First-principles data

[PBE] ordered Ba2AlTa0.5Nb0.5O6 in I4/mmm, #139: volume = 13.1 Å³/atom
[PBE] Bi4AsO4Br in C2/m, #12, -2% uniaxial strain parallel to [100]: volume = 19.8 Å³/atom